First-principles data

LDA predicts that the MgScPtSi (10-10) surface in #186 (3.7 Å film) has a density of states within about 0.2 eV of the Fermi level of 1.066 states/eV per atom. SevenNet-0 (machine-learned potential) gives a neutral nitrogen-site vacancy (V(N)) (site 8 of 8) in Ge2SiN4 in #6 (42-atom cell, from the pure elements) a defect formation energy of 4.16 eV. PBEsol predicts that ordered Hf0.5Zr0.5 in #187 (remark: doubtful: it includes the strain energy of another functional's geometry) has an energy of formation of 0.01 eV/atom. PET-OMat-S (machine-learned potential) gives FeCo3B2 in #42 a bulk modulus of 251 GPa. PBEsol gives a (11-20) film of WTiC2 (about 8 Å thick ({110} on the underlying cubic axes), with Hf for the outermost Ti) a density of states within about 0.2 eV of the Fermi level of 0.478 states/eV per atom. LDA gives the zinc-blende AlAs (1 1 0) surface (6.1 Å film) a theoretical smallest direct gap of 0.525 eV. When bulk AlAs (zincblende, F-43m) is measured, the smallest direct gap is 3.02 eV (300 K). PBEsol gives a neutral magnesium antisite on the iron site (Mg(Fe)) in MgFe2O4 in #141 (28-atom cell) (remark: doubtful: the moment doesn't fit the electron count, so bands are partly filled on this k-mesh) a net spin moment of the cell of 5.895 μB and a largest spin moment on one atom of 3.685 μB. r2SCAN predicts that Ta substituting for Nb in BaNb3O6 in R3m (1 in 9) (remark: doubtful: it includes the strain energy of another functional's geometry) has a substitution energy of -0.06 eV.